Calculated properties

1. tetragonal LaYAgAl (110) surface (No. 99), 10.1 Å thin film: HSE06 E_vac − EF 3.08 eV
2. trigonal Hf2WSi3C6 (No. 156): HSE06 DOS near EF (about ±0.4 eV) 0.139 states/eV per atom
3. EuCrO3, (001) thin film, approx. thickness 8 Å, Se instead of the outermost O: PBEsol mean nearest-neighbor separation 2.056 Å, height difference Δz between the highest and lowest atoms 8.994 Å, substituent–host NN distance in the slab 2.348 Å
4. monoclinic Sr2Rh2Ga3 (No. 12), Ru_Rh defect, 1 of 8 replaced: r²SCAN ⟨d⟩ from the doped site to its 5 NNs 2.549 Å, relative change in volume per atom 0.116 %
5. trigonal Ti2N (11-20) surface (No. 162), 10.2 Å thin film: r²SCAN E_vac − EF 3.28 eV
6. hexagonal Ti3Ir2In3 (10-10) surface (No. 189), 12.6 Å thin film: PBEsol surface formation energy 1.99 J/m²
7. cubic TaRu2In (110) surface (No. 225), 6.7 Å thin film: r²SCAN mean nearest-neighbor separation 2.651 Å, z_max − z_min of the slab's atomic positions 5.326 Å, smallest interatomic separation 2.617 Å
8. C1b MnRhSb (110) surface, 6.4 Å thin film: WC DOS near EF (about ±0.2 eV) 0.856 states/eV per atom, largest atomic spin magnetic moment 3.852 Bohr magnetons
9. monoclinic HfS2Br2 (No. 12): GLLB-SC calculated lowest direct band-gap energy E_dir 2.840 eV
10. TaTiRu4Rh2Al4 (I4mm): AM05 (remark: doubtful: it includes the strain energy of another functional's geometry) formation energy referenced to the P4mm phases of TiRu2RhAl2 and TaRu2RhAl2 -12.63 meV/atom
11. tetragonal Y8Ti (No. 139): PET-MAD-S 1.6 (machine-learned potential) VRH shear modulus G 12.57 GPa, polycrystalline Young's modulus (Hill) 34.03 GPa, C11 62.83 GPa, C12 18.27 GPa, C13 35.77 GPa, C33 43.75 GPa
12. Ti5Mo2C7 (R-3m): PBEsol bulk elastic modulus 293 GPa